DFT results

With PBE0-D3(BJ)//ωB97X-D3(BJ), we obtain for the gas-phase dissociative ionization e⁻ + MoCl5(OSiMe3) → MoCl4(OSiMe3)⁺ + Cl + 2 e⁻ (remark: not checked against measurements) a 0 K thermochemical threshold energy of 9.75 eV.

Calculations on Ge(111):H, one H on each top Ge atom, after substituting Br for 2.4 H per nm² (1.25 nm² supercell) with r²SCAN+rVV10 (remark: this method missed its lab check on level shifts) yield a ΔV_vac relative to the unmodified surface, referenced to the bulk-like potential in the slab interior of 0.77 eV.

Calculations on the reaction Sn-O + NH3 → Sn-NH2 + H-O of one molecule with one Sn-O bond in amorphous SnO2 (at one 2.07 Å bond picked as typical, with the attacked Sn bonded to 5 O, and the leaving O to 3 Sn at angles of 113° and 128° to the bond) with transition-state theory on r²SCAN+rVV10 (remark: not checked against measurements; a learned potential made the glass; other bonds change too; may be several orders of magnitude too high; the search is unsure in glasses with a metal; includes the molecule's move from another atom, where it may react more easily; the attacked bond doesn't fully break; no tunnelling or back reaction) yield a common logarithm of the rate constant in s⁻¹ at T = 25 °C, given a molecule neighboring the bond of -8.0.

Calculations on one Ne atom in glassy ZrSiO4 (at the minimum-energy site of one simulation cell, centre 2.55 Å from the closest atom of the guest-free glass, closest contact Ne···O = 2.64 Å) with r²SCAN on r²SCAN+rVV10 geometries (remark: not checked against measurements; a learned potential made the glass) yield an insertion energy (from the gas phase, negative when bound) of 0.04 eV.

Calculations on an O atom (neighbours In at 2.11 Å (which has 5 O), In at 2.17 Å (6 O), In at 2.17 Å (6 O), In at 2.22 Å (6 O)) in amorphous multicomponent oxide with In, Ga and Zn cations in a mole ratio of 2:1:3 (melt-quench model no. 7, without defects, 1 eV smearing, energy calibration from the experimental ZnO peak position) with r²SCAN with a full core hole (remark: not checked against measurements; a learned potential made the glass) yield an O K-edge absorption intensity at the top of peak 1 of 3 (as a cross section) of 0.98 Mb, an O K-edge absorption cross section at the 2nd of 3 peaks of 0.61 Mb and a σ_abs at the 3rd of 3 O K-edge peaks of 1.09 Mb.

Calculations on the ligand transfer F* + Ga(NMe2)3 → NMe2* + GaF(NMe2)2, which hands NMe2 to a top Zr atom (originally bonded to 6 F) on β-phase ZrF4(100) (1.54 nm² supercell) with RPBE//r²SCAN+rVV10 (remark: r2SCAN+rVV10 missed its lab check on barriers; a lower path may exist) yield an activation energy from the adsorbed state of 0.71 eV, a relative energy of the transition state, with the separated reactants as zero of 0.81 eV and a reverse barrier height referenced to the adsorbed products of 0.12 eV.

Calculations on solid Hf(C9H19O4Si2)2(OSiMe3)2 (C9H19O4Si2 has SMILES C[Si](C)(C)OC(=O)C=C([O-])O[Si](C)(C)C) (molecular crystal, SG C2/c, 2 f.u./primitive cell, hypothetical packing modeled on the Zr analog) with rev-vdW-DF2 yield a D_calc of 1.396 g/cm³, a unique-axis lattice constant of 11.075 Å and a wavenumber of the softest optical mode at Γ of 19 1/cm.

With harmonic transition-state theory on rev-vdW-DF2, we obtain for NH_ads → H_ads + N_ads on the (100) surface of rhodium (remark: this method missed its lab check on barriers) a log10 of the rate constant of the forward reaction in s⁻¹ at 200 °C of 0.4, a log10 of the rate constant of the forward reaction in s⁻¹ at 300 °C of 2.7, a log10 of the rate constant of the forward reaction in s⁻¹ at 400 °C of 4.3 and a log10 of the reverse rate constant in s⁻¹ at 300 °C, per site at unit coverages of 2.8.

With TASK, we obtain for the C_Si defect near the SiO2/4H-SiC(11-20) interface after nitridation of the SiO2 (on the 4H-SiC side, 3.7 Å from interface 1, site with 4 C nearest neighbors) (remark: one site in one model; shallow levels aren't counted) a stable charge state at the VBM of 4H-SiC of 0.00 e and a thermodynamically stable charge state with the Fermi level at the 4H-SiC CBM of -1 e.

With r²SCAN+rVV10, we obtain for the band of the Si-H stretch of SiH bonded to Ge and two Si (mixed with the Si-H stretch of SiH bonded to two Ge and Si; Si-H stretch of SiH bonded to three Ge; one mode per cell) on (2×1)-reconstructed Si0.5Ge0.5(100) surface with each dimer atom capped by a single H (1.2 nm² surface cell) (remark: one random arrangement of the alloy) an average length of the bonds undergoing the stretching vibration of 1.492 Å, a Cartesian interatomic force constant along the bond of 16.1 eV/Å² and a relative contribution of the named vibration to the band of 62 %.

Calculations on a F–Si defect pair (F_O–Si_Zr) in baddeleyite (zirconium oxide) (charge 0, spin 1/2, on the O site with 4 Zr at a mean 2.21 Å, about C1 symmetry, nucleus: O with 1 Si at 1.67 Å and 2 Zr at 2.13 to 2.20 Å, 1.67 Å from the atom with the most spin) with PBEsol on HSE06 geometries (remark: this charge is never the stable one) yield an a_iso(¹⁷O) of -51.7 MHz, a ¹⁷O dipolar hyperfine coupling T (A∥ = a_iso + 2T) of -9.53 MHz, a ¹⁷O quadrupolar coupling constant CQ of -2.65 MHz and a spin density integrated over the atom's Voronoi cell of 0.061 electrons.

Calculations on a free-standing (001) slab, 1.05 nm thick, of dinickel silicide in Pnma (18-atomic-layer slab, both surfaces Ni-terminated, unrelaxed spacing of 0.64 Å to the subsurface Si layer, T = 300 K, transport along [010]) with r2SCAN (remark: not checked against measurements) yield a ballistic electrical conductance per unit width with a rigid -0.2 eV shift of the Fermi level of 6.33 G₀/nm, a ballistic electrical conductance per unit width with a rigid -0.1 eV shift of the Fermi level of 7.89 G₀/nm, a ballistic electrical conductance per unit width with a rigid +0.1 eV shift of the Fermi level of 8.00 G₀/nm and a ballistic electrical conductance per unit width with a rigid +0.2 eV shift of the Fermi level of 9.72 G₀/nm.

With r2SCAN, we obtain for an O atom (bonded to 1 In and 2 Zn; 3.27 Å from the defect) at an O vacancy holding one H (charge +1; as H on metal; the missing O was bonded to 1 In and 2 Zn; nearest metals Zn at 1.8 Å, Zn at 1.9 Å, In at 2.4 Å, In at 3.4 Å and Zn at 3.5 Å) in a-In-Zn-O (cation ratio In:Zn = 1:1) (remark: such values missed their lab check; a learned potential made the glass) a ¹⁷O NMR quadrupolar coupling parameter C_Q of 4.35 MHz and a quadrupole asymmetry parameter η of 0.45.

With r²SCAN+rVV10, we obtain for Pt_2 cluster on the clean NiAl(110) surface (most stable cluster geometry obtained, surface reaction not included) (remark: this method missed its lab check) an energy per atom to break the cluster up completely into isolated adatoms on the surface of 0.08 eV, an energy to remove one atom from the cluster as an isolated adatom of 0.17 eV, an energy per atom above the bulk-metal reference of 0.33 eV and an Eb/n relative to isolated gas-phase atoms (positive = bound) of 5.78 eV.

Calculations on a shorted metal/ZnO/metal structure ((0001)-oriented wurtzite film, Ti(0001) electrodes) (thickness 8 cation planes, hcp Ti electrodes strained to the film's lattice, monodomain) with PBEsol on r²SCAN+rVV10 geometries (remark: the same calculation in r2SCAN+rVV10 missed its lab check; an electrode reconstructed; an interface reacted; carriers spilled into the film in r2SCAN+rVV10, so barriers and fields reflect a pinned band edge, not the interface; includes any change in the interface's bonding) yield a change in electron Schottky barrier height on polarization reversal (P away from minus toward the electrode) of -0.49 eV.

With LDA, we obtain for P42/nmc-phase Hf0.5Zr0.5O2 (tetragonal) (epitaxial constraint: polar phase (101), biaxial strain -3%, orientation of lowest energy for this phase, 1 SQS, Hf16Zr16O64) (remark: the same calculation in r2SCAN+rVV10 missed its lab check) an energy referenced to the polar Pca21 film of 31.1 meV per formula unit.

With ωB97M-V/SMD//B3LYP-D4, we obtain for the aqueous cleavage of the Ga-O bond of Ga(OH)2(H2O)-OZn(OH)(H2O)2 (a cluster model of an oxide of In, Ga, Zn or Sn, such as IGZO or ITO) by water (+3 explicit H2O, pure H2O, hydrolysis) (remark: this method missed its lab check; includes the metal's uptake of water; the metal may hold too few waters; forms with a further bridge, which can be much lower, were left out) a ZPE-uncorrected electronic energy of the Ga–O scission saddle point relative to the separated-reactant limit of -20.0 kJ/mol.

Calculations on Re diffusion by exchange with a vacancy in platinum dialuminide in Fm-3m (replacing aluminum, with an aluminum-site vacancy as its partner) with RPBE on r²SCAN geometries (remark: a structure wasn't relaxed in its final electronic state) yield a μ(Re) at the transition state of 0.3 Bohr magnetons.

Calculations on inward hopping of N atoms at the stepped (321) facet of Mo (θ_N = 10.8 nm⁻² (6 atoms/cell), least-bound atom, IS: lowest subsurface minimum at depth ≤ 2.15 Å, FS: lowest minimum at depth 2.15–4.3 Å, rest of the adlayer still adsorbed) with r²SCAN+rVV10 on rescaled rev-vdW-DF2 geometries (remark: not checked against measurements; metastable, as a structure with another adatom moved lies lower; a whole plane shifted sideways, so it may depend on the slab's size) yield an overall energy barrier without zero-point correction of 1.93 eV.

Calculations on an unsupported 6-cation-layer (100) slab cleaved from ferroelectric o-ZrO2 (Pca21) (polarization along c, 1×2 supercell of 51 Å², unpassivated, 2 Nd on Zr sites plus 1 V_O, dopants in the central layers) with r²SCAN+rVV10 (remark: not checked against measurements; the doped film is only metastable) yield an average bond-vector distortion on doping, cation layer 1 from the surface, two-face average of 0.12 Å, an average bond-vector distortion on doping, cation layer 2 from the surface, two-face average of 0.29 Å and an average bond-vector distortion on doping, cation layer 3 from the surface, two-face average of 0.34 Å.

With r²SCAN on r²SCAN+rVV10 geometries, we obtain for a surface N atom (bonded to 3 Ti, and to Al of the adsorbate; 0.1 Å above the adsorbate-free surface's top heavy atom) beside intact adsorbed AlCl3 on (111) surface of TiN with a full NH overlayer where the next nitrogen layer would lie (coverage = 1.08/nm2) (remark: an idealized termination; a bond of the surface opens) an initial-state Bader charge of N (no core hole) of -1.77 e and a q_Bader(N) with the core hole (hole charge included) of -1.49 e.

With r²SCAN+rVV10, we obtain for the HfO2 (Pbcn) (010) surface (Δμ_H2O = -1.0 eV relative to a free H2O molecule at 0 K, lowest-energy termination found) (remark: this method missed its lab check) a surface energy γ of 1.16 J m⁻².

Calculations on an ordered monolayer of the alkyne C12H5F17 (R-C≡CH → RCC* + ½ H2, R = 1H,1H,2H,2H-perfluorodecyl) on clean Ta(110) (3.72 molecules/nm², 2 per cell) with optB88-vdW on rev-vdW-DF2 geometries (remark: this kind of calculation missed its lab check; such changes were mostly too negative; noisy by about 0.05 eV) yield a work function shift relative to the uncoated surface of 0.87 eV.

Calculations on a Hf–W defect pair (Hf_In–W_In) in IGZO in P2/m (cations ordered, sites In with 6 O at a mean 2.19 Å and In with 6 O at a mean 2.19 Å, net moment 1 μB at charge +3 and 2 μB at charge +2, taken in its metastable configuration at charge +2) with r2SCAN (remark: the pair isn't bound at some charges; such energies were too low in their lab check) yield a vertical photoionisation energy for electron release from charge state +2 of 0.99 eV and a vertical PL energy, valence band hole captured by the defect at q = +2 of 0.80 eV.